Simulation summary

Ag4Sn in #166 by vdW-DF-cx → calculated band gap 0.00 eV
tetragonal BiOI in P4/nmm by r2SCAN+rVV10 with the gap of HSE06, with independent particles → Im(ñ) of the film at 248 nm 1.78, 248 nm refractive index (RI) of the film 3.53